Formula	Symmetry	Case	lab value	Method	Result
cubic TiBaO$_3$	-	+3% [111] uniaxial strain	unstrained TiBaO3 (Pm-3m): band gap = 3.41 eV (thermal gap from high-temperature equilibrium conductivity (above 600 C), conductivity minimum vs PO2)	r2SCAN meta-GGA	calculated minimum direct band gap 2.130 eV
Pd$_5$Ru$_2$Ge$_2$Si$_2$	P3m1, trigonal	-	-	MACE-MPA-0 (machine-learned potential)	elastic stiffness c11 230.8 GPa; elastic stiffness c12 170.4 GPa; elastic stiffness c13 125.2 GPa; elastic stiffness c33 179.8 GPa; elastic stiffness c44 -190.9 GPa